Calculations on CrMn4Co3 in P4/mmm with r2SCAN yield a magnetic moment of 1.64 μB per atom.
With r2SCAN+U+rVV10, we obtain for RbAgMoCl6 in P312, no. 149 a magnetic moment of 0.22 μB per atom.
Calculations on CeVF6 in C2/m, no. 12 with r2SCAN+U yield a magnetic moment of 0.38 μB per atom.
Calculations on CaZrFe2Si2C in Cm with r2SCAN yield a magnetic moment of 0.00 μB per atom.
With r2SCAN, we obtain for Rb2ZnPdF6 in Fm-3m a magnetic moment of 0.00 μB per atom.
With r2SCAN+rVV10, we obtain for VP2S6 in P1 a magnetic moment of 0.11 μB per atom.
Calculations on Ni2Ru2Rh7 in P-1, no. 2 with r2SCAN yield a magnetic moment of 0.18 μB per atom.
With r2SCAN+rVV10, we obtain for Rb2VTe2S in P-1, no. 2 a magnetic moment of 0.00 μB per atom.